formula	case	functional	remark	result
Ru-site Pt in amorphous Ru50Ti50	averaged over sites	RPBE on r2SCAN geometries	not checked against measurements; a learned potential made the glass; sites were chosen for an easy hop of the host's atom	defect-pair binding energy with a neighbouring V_Ru (positive: attractive, negative: repulsive) 0.16 eV; vacancy exchange barrier with a neighboring Ru vacancy 0.55 eV
Ru-site Bi in amorphous Ru37Ta37N26	averaged over sites	PBEsol on r2SCAN geometries	not checked against measurements; a learned potential made the glass; only 1 site gave a value; sites were chosen for an easy hop of the host's atom	defect-pair binding energy with a neighbouring V_Ru (positive: attractive, negative: repulsive) 0.11 eV
Ru-site Bi in amorphous Ru70Ta30	averaged over sites	RPBE on r2SCAN geometries	not checked against measurements; a learned potential made the glass; only 1 site gave a value; sites were chosen for an easy hop of the host's atom	defect-pair binding energy with a neighbouring V_Ru (positive: attractive, negative: repulsive) 0.76 eV; vacancy exchange barrier with a neighboring Ru vacancy 0.30 eV
Ta on Ru's site in amorphous Ru50Ti50	mean over sites	PBEsol on r2SCAN geometries	not checked against measurements; a learned potential made the glass; sites were chosen for an easy hop of the host's atom	defect-pair binding energy with a neighbouring V_Ru (positive: attractive, negative: repulsive) -0.20 eV
Ru-site Zr in amorphous Ru50Zr50	averaged over sites	PBEsol on r2SCAN geometries	not checked against measurements; a learned potential made the glass; only 2 sites gave a value; sites were chosen for an easy hop of the host's atom	defect-pair binding energy with a neighbouring V_Ru (positive: attractive, negative: repulsive) -0.22 eV